DFT results

The (11-20) surface of ScSe in P-6m2 (9.0 Å film) was studied in PET-MAD-S 1.6 (machine-learned potential), where its γ_surf equals 1.09 J/m^2.
MgAgSn in No. 216 was studied in PBEsol, where its calculated band gap equals 0.00 eV.